Calculated properties

3C-SiC (space group F-43m), Zr on C's site, neutral, Zr relaxed off the site, like an interstitial beside a vacancy
functional: HSE06 hybrid DFT
remark: from a small supercell, whose images affect the defect strongly
Zr–Si distance for the 3 nearest Si atoms among the neighbors of Zr and of its initial site: 2.34 Å
longitudinal force constant between Zr and each of the 3 nearest Si atoms neighboring it or its starting site: 16.4 eV/Å²
Zr–C distance for the 3 nearest C atoms among the neighbors of Zr and of its initial site: 2.36 Å
longitudinal force constant between Zr and each of the 3 nearest C atoms neighboring it or its starting site: 6.2 eV/Å²
4th shortest Zr···Si contact distance among Si atoms adjacent to Zr or to its initial position: 2.73 Å
Zr–Si stretching force constant for the 4th nearest Si among the neighbors of Zr and of its initial site: 5.4 eV/Å²